Within r2SCAN molecular dynamics, the recoil ejection of Ru from the surface of Ru(0001), with a quarter layer of O in hcp hollows (2×2) (kick along the outward normal to the Ru atom, which has 9 Ru-Ru bonds to the surface and lies 1.23 Å below the highest atom, 1.01 nm² cell at 0 K, one trajectory after a recoil of 8.108 eV) is found to have a restoring force on Ru at 14.69 fs of 2.04 eV/Å, a restoring force on Ru at 27.32 fs of 2.15 eV/Å, a restoring force on Ru at 43.9 fs of 2.72 eV/Å, a restoring force on Ru at 61.88 fs of 2.58 eV/Å, a restoring force on Ru at 82.88 fs of 2.07 eV/Å and a restoring force on Ru at 109.87 fs of 1.33 eV/Å.